DFT results

At the HSE06 level, HfGd2O5 in C2/c, no. 15 shows a calculated E_gap of 5.92 eV.

At the r2SCAN level, AgPd2Zr in Pmmn, no. 59 shows an avg. Bader charge (Zr) of 1.76 e, an avg. Bader charge (Pd) of -0.72 e and an avg. Bader charge (Ag) of -0.32 e.